Simulation summary

r2SCAN predicts that the (310) face of ScHf<sub>4</sub>NbSi<sub>4</sub> in P4/m, #83 has a specific surface energy of 2.12 J m⁻². r2SCAN gives the (001) surface of KNaMg2Si4O10F2 in C2/m (remark: may be polar) a specific surface energy of 1.04 J m⁻². r2SCAN predicts that the (10-12) surface of Ti2In in P-3m1 has a specific surface energy of 1.61 J m⁻². r2SCAN gives the (001) face of AlPSe<sub>2</sub>S<sub>2</sub> in P222, #16 a specific surface energy of 0.03 J m⁻². r2SCAN gives the (110) face of B3 BeSe a specific surface energy of 0.57 J m⁻². r2SCAN+rVV10 gives the (001) face of anorpiment (As<sub>2</sub>S<sub>3</sub>) a specific surface energy of 0.15 J m⁻². r2SCAN gives the (100) face of HfP<sub>2</sub>S<sub>6</sub> in Fdd2, #43 a specific surface energy of 0.18 J m⁻². r2SCAN predicts that the (112) face of TiRhAs in Pnma, #62 has a specific surface energy of 1.61 J m⁻².